Simulation summary

r2SCAN predicts that a 2D sheet of Se6SnTaZr (space group Cm) (1 layer) (remark: doubtful: it includes the strain energy of another functional's geometry) has an enthalpy of formation of -0.92 eV atom⁻¹.